First-principles data

Within GGA-PBEsol, InBi₂Te₄ (Pbam) is found to have a calculated band gap of 0.00 eV.
Within LDA, SnHg₂Zn₃S₆ (C2) is found to have a calculated band gap of 0.00 eV.
Within GLLB-SC, CuBSSe (Cc) (at a pressure of 16 GPa) is found to have a calculated band gap of 2.03 eV.
ScB₄N₅ (Imm2) was studied in GFN1-xTB (tight binding) (remark: doubtful: it relaxed to a cell whose proportions differ from the given one's by over 8%), where its calculated band gap equals 0.84 eV.
InGaB₂As₄ (P1) was studied in GW (G₀W₀@HSE06), where its calculated band gap equals 0.86 eV.
Within HSE03, YFeC₂ (Amm2) is found to have a calculated band gap of 0.00 eV.
Within rSCAN, Sc₂GeTe₄ (I4̄m2) is found to have a calculated band gap of 0.45 eV.
Zr3TiO8 (P-43m) (at 2.5 GPa) was studied in evGW@r²SCAN, where its calculated band gap equals 6.20 eV.